r2SCAN meta-GGA run on amorphous form of InGaZnO4, In atom (with a share of the trapped electrons; neighbours O at 2.09, 2.13 and 2.17 Å; nearest metal Ga at 2.73 Å; 1.41 Å from the defect) at an O vacancy (charge 0; the missing O was bonded to 2 In and 1 Ga; nearest metals In at 1.4 Å, Ga at 1.7 Å, In at 2.2 Å, Ga at 3.7 Å and Ga at 3.7 Å) (remark: such values missed their lab check, which had only other elements; a learned potential made the glass) finished: quadrupole coupling C_Q of ¹¹⁵In = -197 MHz, field-gradient asymmetry η = 0.65